DFT results

1. gallium zinc oxide (amorphous, 1 Ga per 5 Zn), Zn atom (neighbours O at 1.88, 1.88 and 1.99 Å; nearest metal Zn at 2.76 Å; 2.18 Å from the defect) at an O vacancy (charge +1; the missing O was bonded to 1 Ga and 3 Zn; nearest metals Ga at 1.7 Å, Zn at 1.9 Å, Zn at 2.2 Å, Zn at 2.7 Å and Zn at 3.3 Å): HSE06 on r2SCAN geometries (remark: a learned potential made the glass; the structure isn't a minimum in HSE06; this form is never the stable one in HSE06) atomic s spin population ρ_s in the PAW sphere 0.003 electrons, n_p↑ − n_p↓ within the atomic PAW sphere 0.010 electrons, d spin density integrated over the atom's PAW sphere 0.009 electrons
2. antipolar orthorhombic (Pbca) Hf0.5Zr0.5O2 with La on 6.25% of the cation sites, Ga on 6.25% of the cation sites and compensating vacancies on 3.12% of the O sites, stress-free, one quasi-random Hf14Zr14La2Ga2O62 cell: DFT (LDA) (remark: not checked against measurements) smallest of the three pseudocubic lattice parameters 5.012 Å, intermediate pseudocubic lattice parameter 5.069 Å, largest of the three pseudocubic cell lengths 5.160 Å
3. α-cristobalite SiO2(101) with 4.9 single Si-OH groups per nm², reaction O-Hf(NEtMe)3* + H2Se → O-Hf(NEtMe)2(SeH)* + HNEtMe (co-reactant's ligand exchange; following O-H* + Hf(NEtMe)4 → O-Hf(NEtMe)3* + HNEtMe; the grafted Hf is bonded to one O and one OH of the surface), 1.63 nm² supercell: ωB97M-V//r2SCAN+rVV10 (remark: not checked against measurements; other bonds change too) energy change on going from the separated reactants to the separated products -1.26 eV, E(adsorbed products) − E(separated reactants), before desorption -0.74 eV
4. clean cobalt (0001) surface, reaction Hf(NMe2)4 → C8H23HfN4* + H* (by C-H scission; Hf(NMe2)4 = tetrakis(dimethylamido)hafnium) at a full inhibitor layer of aniline (bound by aniline → C6H6N* + ½ H2; 2.0 per nm²), less one molecule per cell,, surface cell area 1.47 nm²: r2SCAN+rVV10 transition-state Bader charge of the reacting Co atom 0.03 e, transition-state Bader charge of the reacting C atom 0.57 e, transition-state Bader charge of the reacting H atom -0.30 e
5. gas-phase reaction HfH4 + NH3 → HfH3(NH2) + H2: ωB97M(2)//PBE0-D3(BJ) (remark: not checked against measurements) enthalpy change of the reaction at 298 K -138.4 kJ mol⁻¹
6. Si(100)-(2×1), with one H on each dimer atom, Cl atom (bonded to Si of the surface) of reacted PCl3 (split into Cl2P (on Si) and Cl (on Si)), coverage 0.85 per nm²: PBEsol ΔSCF on r2SCAN+rVV10 geometries (remark: its lab check passed, but had no case like this; other products may be lower) E_B(Cl 2p3/2) (adsorbate-free surface E_vac = 0, calibrated to one experimental line) 203.90 eV
7. clean ruthenium (0001) surface, reaction Ru(tmm)(CO)3 → Ru(tmm)(CO)2* + CO* (Ru(tmm)(CO)3 = tricarbonyl(trimethylenemethane)ruthenium) at a full inhibitor layer of thiophene (bound by thiophene → C4H4S*; 2.5 per nm²), less one molecule per cell,, 10 Pa gas pressure, 1.57 nm² cell: transition-state theory on rev-vdW-DF2//r2SCAN+rVV10 (remark: not checked against measurements; from a constrained structure, not a true saddle; the inhibitors move aside, over an unknown barrier; the top may be a constrained point on the way into the layer; with estimated vibrations) log10(k/s⁻¹) from the adsorbed state at 250 °C 7.6
8. gas-phase dissociative electron attachment e⁻ + GeMe2(OMe) → GeMe(OMe)⁻ + CH3: B2GP-PLYP-D3(BJ)//ωB97X-D3(BJ) (remark: not checked against measurements) thermodynamic energy threshold E_thr at 0 K 1.17 eV
9. wurtzite gallium nitride (P6_3mc, #186), Ga-site Ag, overall spin moment 1 μB when the defect charge is -1, 0 μB when it is -2, metastable arrangement when it is -1: HISS (remark: such values missed their lab check) vertical transition energy for radiative electron capture, initial charge state -1 1.41 eV, vertical excitation energy from the defect level to the CBM, initial charge state -2 2.43 eV, vertical luminescence energy for valence-band hole capture, initial defect charge -2 1.63 eV, vertical optical ionization energy, hole to the valence band, initial charge state -1 2.64 eV
10. the gas-phase protolysis Al(CH3CH(CH3)O)(CH3)2 + HCl → Al(CH3CH(CH3)O)(CH3)Cl + CH4: ωB97X-D3(BJ) length of the newly formed Al–Cl bond in the first product 2.11 Å, Mayer bond order of the first product's new aluminum–chlorine bond 1.14, charge on Al in the first product from Hirshfeld population analysis 0.60 e, newly formed H–C bond distance in product 2 1.10 Å, MBO(H–C) for the new bond in the second product 1.00
11. Σ35 (513)[11-2] symmetric tilt grain boundary in CsCl-type IrAl: PBEsol with spin–orbit coupling + Landauer transport (remark: the same calculation in r2SCAN missed its lab check on pure metals' clean boundaries; may not be converged) AR 8.08 fΩ m², average electron reflection coefficient 71.4 %, areal Landauer conductance 0.08838 ×10¹⁵ S/m²
12. oxidation of Ge(OH)3–SiH3 (SiGe model cluster) at the Ge–Si bond by CH3COOOH(aq), microsolvated by 3 additional H2O, c(etchant) = 1 mol/L, oxidation in multiple steps: ωB97M-V/SMD//B3LYP-D4 (remark: this method missed its lab check) relative electronic energy of the pre-reactive complex (separated reactants set to zero) -43.3 kJ mol⁻¹, ΔE_elec of TS1 (Si–O formation, 2 H transfers) vs. separated reactants 14.1 kJ mol⁻¹, electronic energy of the first intermediate relative to the separated reactants (with the bond whole) 5.5 kJ/mol, second-step (H transfer) transition-state electronic energy relative to the reactants at infinite separation 7.4 kJ mol⁻¹, electronic energy of the second intermediate relative to the separated reactants (with the bond whole) 3.0 kJ/mol, TS3 electronic energy (Ge-Si bond breaks, vs. free reactants) 9.9 kJ mol⁻¹
13. amorphous InGaZnO4, Zn atom (neighbours O at 2.02, 2.07, 2.10, 2.10, 2.22 and 2.36 Å; nearest metal Ga at 2.86 Å), defect-free, quenched sample 5: DFT-r2SCAN (remark: not checked against measurements; a learned potential made the glass) initial-state contribution to the Zn 1s binding energy shift from the average over Zn atoms in the defect-free film -0.20 eV
14. amorphous In-Ga-Zn oxide (In:Ga:Zn = 1:1:2), Zn atom (neighbours O at 1.94, 1.98, 2.17 and 2.26 Å; nearest metal Ga at 2.72 Å; 2.15 Å from the defect) at an O vacancy (charge +1; the missing O was bonded to 1 In, 1 Ga and 2 Zn; nearest metals Zn at 2.2 Å, Ga at 2.3 Å, In at 2.5 Å, Zn at 2.7 Å and Zn at 2.9 Å): HSE06 on r2SCAN geometries (remark: a learned potential made the glass; this form is never the stable one in HSE06) atomic s spin population ρ_s in the PAW sphere 0.027 electrons, n_p↑ − n_p↓ within the atomic PAW sphere 0.028 electrons, d spin density integrated over the atom's PAW sphere 0.021 electrons
15. dissociative ionization of gas-phase SeO2Cl by electron impact to give SeO2⁺ + Cl + 2e⁻: r2SCAN-D4//ωB97X-D3(BJ) (remark: not checked against measurements) thermodynamic energy threshold E_thr at 0 K 12.42 eV
16. gas-phase reaction Ca(Me-amd)2 → Ca(Me-amd) + Me-amd, Me-amd: N,N'-dimethylacetamidinato: PBE0-D3(BJ) minimum Ca-N distance to the leaving ligand in the reactant 2.320 Å, longest Ca–N distance to the leaving group in the reactant 2.323 Å, total Wiberg-Mayer bond index to the leaving ligand 0.38, atoms-in-molecules (AIM) charge on the leaving ligand in the reactant -0.80 e, D_e (frozen fragment geometries) 435 kJ mol⁻¹
17. Ir(111), with a quarter layer of O in fcc hollows (2×2), Cl atom (in Cl2Si; bonded to Si, and to Ir of the surface) of reacted SiHCl3 (split into Cl2Si (on Ir and O), H (on O) and Cl (on Ir)), coverage 0.98 per nm²: r2SCAN ΔSCF on r2SCAN+rVV10 geometries (remark: its lab check passed, but had no case like this; other products may be lower) Cl 2p3/2 core-level binding energy relative to E_F (calibrated against one experimental peak) 198.92 eV
18. model 2 of an amorphous SiO2 film on amorphous InGaZnO4, O atom (bonded to 1 Si at 1.63 Å, 1 Zn at 1.91 Å and 1 In at 2.18 Å; 0.9 Å into the amorphous InGaZnO4 from the interface) in a stack: HSE06 ΔSCF (remark: atoms' shifts narrowly missed their lab check; one small model of the interface) O 1s XPS peak shift towards higher binding energy from the average position inside the amorphous InGaZnO4 1.20 eV
19. Ta(NH3)Cl3*-to-Ta(HCl)(NH2)Cl2* step on an ε-TaN(10-11) slab terminated by N atoms: harmonic transition-state theory on optB88-vdW//rev-vdW-DF2 (remark: the same calculation in rev-vdW-DF2 missed its lab check on barriers) log10 of the forward rate coefficient in s⁻¹ at 200 °C -9.7, log10 of the forward rate coefficient in s⁻¹ at 300 °C -5.9, log10 of the forward rate coefficient in s⁻¹ at 400 °C -3.2, log10 of the reverse rate coefficient in s⁻¹ at 300 °C 5.4
20. one Ru atom on free-standing monolayer 1H-WS2 with two S vacancies, one in each face and as close as they can be, where it lands, in a periodic sheet of 79 atoms: HSE06+rVV10 on r2SCAN+rVV10 geometries E_HOMO − E_vac (atom side) -5.71 eV, LUMO energy relative to the vacuum level on the atom's side -4.00 eV
21. gaseous Zn(SH)⁺, singlet, cation of: (sulfanyl)zinc: ωB97X-D3(BJ) Zn–S distance 2.138 Å
22. clean InAs (110), reaction P (adatom) + As (top layer) → P (top layer) + As (adatom) (an adatom's exchange into the top layer), 1.57 nm² supercell: r2SCAN+rVV10 (remark: not checked against measurements) reaction energy 0.00 eV
23. a 3-layer stack of GaSe in AbbA BaaB AbbA stacking, sites lettered from the bottom, anions in capitals: r2SCAN+rVV10 (remark: not checked against measurements) energy of the top of the valence band measured from the vacuum level on the upper side, at 0.11 of the distance from Γ to K -5.584 eV, VBM weight on layer 1 from the bottom 25 %, VBM weight on layer 2 from the bottom 50 %, VBM weight on layer 3 from the bottom 25 %, Γ-valley conduction band edge E_c relative to the vacuum level on the upper side -3.745 eV, fraction of the CBM probability density in layer 1 from the bottom 30 %
24. monoclinic HfO2(001) on amorphous SiO2, Hf atom (bonded to 7 O at 2.05 to 2.27 Å; 2.6 Å from the defect's centre; 1.0 Å into the monoclinic HfO2 from the interface) at an O vacancy with added 2 H (charge +4; 0.9 Å into the amorphous SiO2 from the interface) in a stack: r2SCAN ΔSCF on HSE06 geometries (remark: atoms' shifts narrowly missed their lab check; one small model of the interface; includes a wider rearrangement of the stack; atoms move off their sites; the passivant doesn't stay bonded at the defect; the defect has rebonded away from its first site; the frozen core made Hf's shifts 21% too large in test molecules) Hf 4f binding energy shift with respect to the average peak position within the monoclinic HfO2 without the defect 1.49 eV
25. the aqueous equilibrium [Cu(H2O)4]⁺ + SO4²⁻ ⇌ [Cu(SO4)(H2O)3]⁻ + H2O, ligand, in any protonation state: sulfate: ωB97M-V/C-PCM//B3LYP-D4 with no outer waters (remark: the same calculation in ωB97M-V/SMD missed its lab check) log stability constant (log₁₀ K) at 25 °C 10.1
26. α-Al2O3 (R-3c), interstitial P, charge +3, no free-carrier scattering, 1e20 defects/cm³: PBEsol (partly with r2SCAN force constants) + T-matrix and Boltzmann transport (remark: the same calculation in r2SCAN missed its lab check on dopants that give free carriers; the defect's scattering is probably a little low) defect contribution to the mean phonon scattering rate at 2 THz 1.7 ns⁻¹, defect contribution to the mean phonon scattering rate at 3 THz 10 ns⁻¹, defect contribution to the mean phonon scattering rate at 4 THz 45 ns⁻¹, defect contribution to the mean phonon scattering rate at 6 THz 400 ns⁻¹, defect contribution to the mean phonon scattering rate at 8 THz 310 ns⁻¹, defect contribution to the mean phonon scattering rate at 12 THz 270 ns⁻¹
27. hydrogenated amorphous SiCN with 39 atomic percent hydrogen (simulated as Si36N22C28H54), reaction Si-CH3 + H2O → Si-OH + CH4 of one molecule with one Si-CH3 bond, at one 1.87 Å bond picked as typical, with the attacked Si bonded to 1 H and 3 C, and the leaving C to 3 H and 1 Si at angles of 105°, 113° and 114° to the bond, at the transition state: r2SCAN+rVV10 (remark: the glass is a bond-switching model) Bader charge on the attacked Si atom 2.76 e, Bader charge of the leaving carbon -0.63 e, QTAIM charge of the molecule's O atom -1.34 e, AIM charge on the hydrogen atom being transferred 0.49 e
28. CH3CNCH3–ScSi(010) adsorption system (scandium/silicon surface termination, Miller indices in the c < a < b setting): rev-vdW-DF2 (remark: the program warned about an electronic state) sum of net atomic Bader charges over the adsorbate -0.71 e, ΔWF on adsorption, 1.16 nm² per adsorbate -0.38 eV, maximum harmonic vibrational wavenumber of the adsorbate 3020 cm^-1
29. hydroxylated m-HfO2(-111) with terminal and bridging OH coverages of 2.3 and 2.3 nm⁻², Hf atom (in C2H6HfO2; bonded to 2 O, and to 3 O of the surface) of the adsorbed product of the step O-H* + O-Hf(OMe)3* → (O)2Hf(OMe)2* + MeOH (earlier: Hf(OMe)4 monomer binds at O-H and loses OMe as MeOH), surface concentration Γ = 0.76 nm⁻²: PBEsol ΔSCF on r2SCAN+rVV10 geometries (remark: its lab check passed, but had no case like this; the product may have lower forms; less sure for a transition metal in a compound) ΔBE(Hf 4f7/2) vs. the substrate peak -0.22 eV
30. gallium phosphide (F-43m, #216), Sn substituting for Ga at an intrinsic stacking fault (ISF) on (111), q = +1, with respect to the same defect in the bulk on the polar fault's low-energy side: HSE06 on r2SCAN geometries (VASP) (remark: not checked against measurements; uncertain by about 0.005 eV from the potential step across the fault) site energy at 0.4 Å from the fault center toward the cation face (hexagonal stacking) -0.030 eV, site energy at 2.8 Å from the fault center toward the anion face (hexagonal stacking) -0.016 eV
31. amorphous 2:1:1 indium-gallium-zinc oxide, Zn atom (bonded to 4 O; 3.66 Å from the defect) at an O vacancy (charge +2; the missing O was bonded to 1 In, 1 Ga and 2 Zn; nearest metals Zn at 1.9 Å, Ga at 2.0 Å, In at 2.0 Å, Zn at 2.7 Å and Zn at 3.7 Å): DFT-r2SCAN (remark: such values missed their lab check; a learned potential made the glass; includes a lasting rearrangement of the glass) ⁶⁷Zn NMR quadrupolar coupling parameter C_Q 32.0 MHz, quadrupolar asymmetry 0.58
32. dissociation of adsorbed SiF3N(CH3)2 into adsorbed SiF2N(CH3)2 and adsorbed F on the Si-terminated (021) surface of C49-TiSi2 (indexed with a < c < b): optB88-vdW//rev-vdW-DF2 (remark: not checked against measurements) reaction energy E_rxn, non-interacting separate adsorbates -0.26 eV